DFT results

formula & symmetry & system & theory & molecular-field Néel point (HSE06 fit to ordered spin states) [K] & θCW (HSE06, fit to magnetic configurations) [K] & HSE06 spin-wave bandwidth from exchange constants fitted to magnetic orderings [meV] & spin-wave velocity (HSE06, total-energy mapping) [km/s] & measured \\
\hline
trigonal Li₂Fe₂Ru₂O₉ & P-3c1, No. 165 & transition: Néel & HSE06 fit to orders & 1166 & -1051 & 224 & 29.5 & - \\
perovskite TbCrO₃ & - & transition: Néel & HSE06 fit to orders & 116 & -120 & 21 & 6.9 & Curie-Weiss temperature = -110 K (Cr sublattice) \\
SrGeRuO5 & C2/c & transition: Néel & HSE06 fit to orders & 1013 & -1120 & 248 & 133.3 & - \\
orthorhombic BiWO₄ & Pna2₁, No. 33 & transition: Néel & HSE06 fit to orders & 120 & 95 & 129 & 5.8 & - \\